DFT results

transition state of the gas-phase ligand exchange MoCp2Cl2 + AlH3 → MoHCpCl2 + AlH2Cp, step 2 of the 2-step triplet mechanism
functional: ωB97X-D3(BJ)
net spin population on the first reactant's atoms: 1.91

intermediate of the gas-phase ligand exchange Co(Me-amd)2 + BH3 → CoH(Me-amd) + BH2N(C(CH3)(NCH3))(CH3), quartet, with both the old and the new bonds; Me-amd: N,N'-dimethylacetamidinate
functional: ωB97X-D3(BJ)
net spin population on the first reactant's atoms: 2.89

entrance-channel complex of the gas-phase Nb(CH3O)5 + Cl → Nb(CH3O)4(HCHO) + HCl abstraction, doublet state
functional: ωB97X-D3(BJ)
net spin population on the first reactant's atoms: 0.84